At the ωB97M-V//r2SCAN+rVV10 level, the reaction O-[C3H9Si]* + MoO2Cl2 → O-MoOCl2(O[C3H9Si])* at a full inhibitor layer of (dimethylamino)trimethylsilane (bound by SiMe3(NMe2) + H* → SiC3H9* + C2H7N; 3.1 per nm²), less one molecule per cell, on hydroxylated monoclinic HfO2(-111) surface with 2.3 terminal and 2.3 bridging OH groups per nm² (supercell area of 1.31 nm²) (remark: not checked against measurements; the reference layer relaxed to a lower form) shows a reaction energy to the adsorbed products, relative to the separated reactants of -1.89 eV.